## CuAgO [P4322], on the lattice of InCuO
r²SCAN results
mean distance to the nearest neighbour: 2.004 Å
mean distance from the Ag site to its 2 nearest neighbours: 2.277 Å

## Zr3CN2 [Immm], +1% uniaxial strain along [001]
PBE results
density of states within about 0.2 eV of the Fermi level: 0.286 states/eV per atom
energy relative to the unstrained cell: 1.563 meV/atom
uniaxial stress, positive in tension: 3.790 GPa

## Al8Cu4Y [I4/mmm], -1.5% uniaxial strain along [110]
PET-OMAD-S (machine-learned potential) results
volume: 14.8 Å³/atom

## cubic ZrO2 [Fm-3m]
PBEsol results
mean electron mass: 0.79 m_e

## Cu2CaSi2 [I4/mmm]
LDA results
density of states within about 0.2 eV of the Fermi level: 0.303 states/eV per atom

## Al4Ba [I4/mmm]
PBE results
density of states within about 0.2 eV of the Fermi level: 0.267 states/eV per atom

## B13Ge2 [R-3m]
PET-OMAD-S (machine-learned potential) results
volume: 9.3 Å³/atom

## Mo2W2Se7Te [Pm]
HSE06@PBE results
computed smallest direct gap: 1.651 eV

## Ru4Pt2NiAl7 [P4mm], at 4 GPa
PBEsol results
volume: 13.0 Å³/atom

## SnVS2Se2, freestanding sheet
LDA results
remark: doubtful
largest spin moment on one atom: 0.202 μB

## GaAlO3 [R3c], +2.4% biaxial strain in the (0001) plane
r²SCAN results
hole mass (harmonic mean over directions): 2.211 m_e
energy relative to the unstrained cell: 17.33 meV/atom
mean in-plane stress, positive in tension: 12.39 GPa

## Mo2WTaP4 [Cm], +1% biaxial strain in the (100) plane
PBE results
density of states within about 0.2 eV of the Fermi level: 0.526 states/eV per atom
energy relative to the unstrained cell: 4.086 meV/atom
mean in-plane stress, positive in tension: 4.415 GPa